Calculated properties

Formula, Space group, System, Functional, Surface energy [J/m2]
cubic TlTi₃C, Pm3̄m, (310) slab, DFT (r2SCAN), 2.17